Computed values

formula & symmetry & theory & remark & mixing enthalpy with respect to Aea2 SrS3 and Aea2 SrO3 [meV/atom] \\
\hline
SrS2O & Aea2 & PBEsol & doubtful: the cell and its end members may not have kept one structure & 97.35 \\